{"compound": "V_O + F near the interface of a-SiO2 on a-InGaZnO4 (model 2)", "system": "5.7 Å from interface 1 on the amorphous SiO2 side", "method": "r²SCAN", "remark": "one site in one model; shallow levels aren't counted", "lowest-formation-energy charge state across the whole amorphous InGaZnO4 band gap [e]": 1}